{"formula": "W at the bcc Mo Σ19 (116)[1-10] symmetric tilt boundary", "case": "Mo-site substitution, d = 2.7 Å from the GB plane, GB area per solute 0.61 nm²", "xc": "r2SCAN meta-GGA", "remark": "this method missed its lab check", "segregation energy from substitutional solution in bulk molybdenum (negative when the solute is bound) [eV]": 0.03}